Computed values

adsorbed cyclo-C(CHO)CHCHCHCH on the (100) surface of rhodium by rev-vdW-DF2 → shortest interfacial O–Rh bond, adsorbate O to surface Rh 2.07 angstrom, shortest interfacial C–Rh bond, adsorbate C to surface Rh 2.11 angstrom, oxygen–carbon bond length in the adsorbate 1.32 angstrom, longest C-C bond length in the adsorbate 1.48 angstrom